Computed values

## cubic aluminium phosphide, Naᵢ center
HSE06 + a hydrogenic model with r2SCAN's band mass results
remark: a lower state may be missing; this method missed its lab check
ε(0/+1) − E_v: 2.23 eV
E_c − ε(0/+1): 0.05 eV